amorphous-phase As₂Se₃, reaction Se-Se + HCl → Se-Cl + H-Se of one molecule with one Se-Se bond, selected Se–Se bond, r = 2.36 Å, low TS energy, attacked Se bound to 1 Se and 1 As, leaving Se bound to 1 Se and 1 As at 99° to the bond; r2SCAN+rVV10 (remark: a learned potential made the glass; other bonds change too; the highest of 2 saddles; rough, as the saddle's unstable mode wasn't resolved; a higher saddle may lie on the way); transition-state ΔZPE with respect to the free molecule and the bare glass 0.02 eV
amorphous SiOₓ with x = 1.75 (modelled as Si40O70), reaction Si-O + HBr → Si-Br + H-O of one molecule with one Si-O bond, at one 1.62 Å bond picked as typical, with the attacked Si bonded to 4 O, and the leaving O to 2 Si at an angle of 127° to the bond; r2SCAN+rVV10 (remark: the glass is a bond-switching model; rough, as the saddle's unstable mode wasn't resolved; the attacked bond doesn't fully break); transition-state ΔZPE with respect to the free molecule and the bare glass 0.11 eV
monoclinic ZrO₂(1̄11), hydroxylated with 2.3 nm⁻² terminal OH, 2.3 nm⁻² bridging OH and 2.3 nm⁻² H₂O, reaction O-H* + InMe3 → O-InMe2* + CH4 (first ligand exchange), surface cell area 1.33 nm²; r2SCAN+rVV10; difference in zero-point energy between the transition state and the separated reactants -0.06 eV; ZPE correction to the reaction energy, separated reactants → separated products 0.02 eV
amorphous-phase Y₂O₃, reaction Y-O + NH3 → Y-NH2 + H-O of one molecule with one Y-O bond, one site picked for a low TS, d(Y–O) = 2.12 Å, CN(attacked Y) = 5 O, CN(leaving O) = 4 Y, ∠Y–O–Y = 96°, 98°, 160° to the bond; r2SCAN+rVV10 (remark: a learned potential made the glass; other bonds change too; the attacked bond doesn't fully break); transition-state ΔZPE with respect to the free molecule and the bare glass -0.02 eV; zero-point energy correction to the reaction energy (relative to the free gas and the empty glass) 0.10 eV
amorphous-phase Zn₂SiO₄, reaction Zn-O + H2 → Zn-H + H-O of one molecule with one Zn-O bond, one reaction site selected for a low transition state, bond length 3.4 Å, 3 O on the attacked Zn, 1 Si and 1 Zn on the leaving O, angles to that bond at O of 107° and 120°; r2SCAN+rVV10 (remark: a learned potential made the glass; other bonds change too; reducing the cations instead may be far more favourable; the attacked bond doesn't fully break; counted from a lower form of the glass); transition-state ΔZPE with respect to the free molecule and the bare glass 0.11 eV; zero-point energy correction to the reaction energy (relative to the free gas and the empty glass) 0.19 eV
α-cristobalite SiO₂(101) surface with a single-silanol density of 4.9 nm⁻², reaction O-Zr(C5H5)(NMe2)2* + O3 → O-Zr(C5H5)(NMe2)(NMeCH2-OOOH)* (oxidant's insertion; following O-H* + ZrCp(NMe2)3 → O-Zr(C5H5)(NMe2)2* + HNMe2; the grafted Zr is bonded to one O of the surface), surface cell area 1.63 nm²; r2SCAN+rVV10; difference in zero-point energy between the transition state and the separated reactants -0.03 eV; ZPE(product) − ZPE(separated reactants) 0.15 eV
borosilicate glass with four B to 15 Si (modelled as Si30B8O72), reaction Si-O + NH3 → Si-NH2 + H-O of one molecule with one Si-O bond, at one 1.62 Å bond picked for a low transition state, with the attacked Si bonded to 4 O, and the leaving O to 1 B and 1 Si at an angle of 126° to the bond; r2SCAN+rVV10 (remark: the glass is a bond-switching model; the highest of 2 saddles; rough, as the saddle's unstable mode wasn't resolved; a higher saddle may lie on the way); transition-state ΔZPE with respect to the free molecule and the bare glass 0.06 eV
clean InN(0001) 2x2, In adatom model, reaction CH4(g) → CH3* + H* (dissociative adsorption; CH3 goes to the In rest atom and H to the In adatom) at an adatom and the nearest rest atom (bare In and bare In), surface cell area 1.30 nm²; r2SCAN+rVV10; difference in zero-point energy between the transition state and the separated reactants -0.15 eV